## adsorbed C₂F₆ on hydroxylated alpha-Al₂O₃(0001), 15.3 bridging OH/nm², molecular adsorption, coverage 0.73 nm⁻²
r2SCAN+rVV10 results
d_min(F_ads···H_surf), nonbonded: 2.31 Å
maximum change in C–F bond length upon adsorption: -0.003 Å
largest adsorption-induced change in C-C bond length: 0.001 Å

## the reaction SiHN(CH3)2* → N(CH3)2* + SiH* on Si-terminated hexagonal MoSi2(10-11)
harmonic transition-state theory on r2SCAN+rVV10//rev-vdW-DF2 results
remark: the same calculation in rev-vdW-DF2 missed its lab check on barriers
log10 kf(200 °C) in s⁻¹: 7.6
log10 kf(300 °C) in s⁻¹: 8.6
log10 kf(400 °C) in s⁻¹: 9.4
log10(k_rev/s⁻¹) at 300 °C, per site at unit coverages: 6.9

## HfZrO4 in Cmmm, Fe on Hf's site
r²SCAN results
nearest-neighbour Fe–O distance, charge state -2: 2.10 Å
Fe displacement from the ideal lattice site, charge state -2: 0.00 Å
nearest-neighbour Fe–O distance, charge state -3: 2.10 Å
Fe displacement from the ideal lattice site, charge state -3: 0.00 Å

## gaseous SnCl3(OtBu)
PBE0-D3(BJ) results
minimum Sn-Cl distance from the central atom to a ligand: 2.290 Å
maximum centre–ligand Sn–Cl bond distance: 2.302 Å
R(Sn-O), central atom-ligand: 1.927 Å
IAO net atomic charge on the central tin atom: 1.43 e
central-atom Sn charge from Bader charge analysis: 2.17 e

## reaction Ru(CH3C(O)CHC(CH2)O)(acac)(CO)2* → Ru(acac)(CO)2* + CH3C(O)CHC(CH2)O* on Ru(0001), acac: acetylacetonate
optB88-vdW//rev-vdW-DF2 results
remark: this method puts whole depositions too far uphill
ΔE_rxn (species adsorbed separately): -0.45 eV

## pristine m-HfO₂(1̄11), ordered monolayer of the thiol C8H18S (R-SH → RS* + H*, R = octyl, H* on a surface anion), areal density 4.58 nm⁻², 2-molecule supercell
rev-vdW-DF2 results
remark: this kind of calculation missed its lab check; such tilts were far too large; protons moved, so the layer isn't quite the equation's product
mean θ_tilt (tail axis to surface normal): 40.5 °

## gaseous RuClBr3⁺, doublet, cation of: tribromochlororuthenium
r2SCAN-D4//ωB97X-D3(BJ) results
electronic energy difference E(quartet) − E(doublet): 0.16 eV

## diamond-structure Ge (Fd-3m) in which P replaces 1.56% of the atoms (N_P = 6.8×10²⁰ cm⁻³), periodically repeated neutral dopants, lattice constants fixed at the undoped r2SCAN values, no SOC, L-point conduction band edge
r²SCAN results
remark: not checked against measurements
free electrons per dopant: 1